## zinc-blende GaP (space group F-43m), O on P's site next to O on P's site, charge -2
r2SCAN results
remark: such values missed their lab check, which had only other elements; one k-point can split like atoms by about 0.3 eV
initial-state P 2p BE shift vs. pristine bulk (one atom, 4.7 Å from defect center): -0.82 eV
initial-state P 2p BE shift vs. pristine bulk (one atom, 4.9 Å from defect center): -0.75 eV
initial-state P 2p BE shift vs. pristine bulk (one atom, 5.1 Å from defect center): -0.49 eV
initial-state Ga 2p BE shift vs. pristine bulk (one atom, 5.1 Å from defect center): -0.70 eV
initial-state P 2p BE shift vs. pristine bulk (one atom, 5.2 Å from defect center): -0.70 eV
initial-state P 2p BE shift vs. pristine bulk (one atom, 5.7 Å from defect center): -0.44 eV

## zinc-blende InP (space group F-43m), beryllium dopant on an indium site adjacent to a silicon dopant on an indium site, charge state 0
r2SCAN results
remark: such values missed their lab check, which had only other elements; one k-point can split like atoms by about 0.3 eV
initial-state P 2p BE shift vs. pristine bulk (one atom, 1.2 Å from defect center): 0.27 eV
mean P 2p BE shift vs. defect-free bulk in the initial-state approximation (2 atoms 3.1 Å from the defect centre, lower-valued of 2 groups at this distance): -0.21 eV
mean P 2p BE shift vs. defect-free bulk in the initial-state approximation (2 atoms 3.1 Å from the defect centre, higher-valued of 2 groups at this distance): 0.40 eV
initial-state In 3d BE shift vs. the perfect crystal (avg. of 4 atoms, 3.5 Å from defect center): 0.10 eV
phosphorus 2p initial-state core-level shift (CLS) in binding energy with respect to the pristine crystal, for the one atom with the lower value among 2 inequivalent types 4.1 Å from the center of the defect: -0.19 eV
initial-state P 2p core-level shift (CLS, binding-energy scale) from pristine bulk for one atom in the shell 4.1 Å from the defect center, higher in value of the shell's 2 site classes: 0.47 eV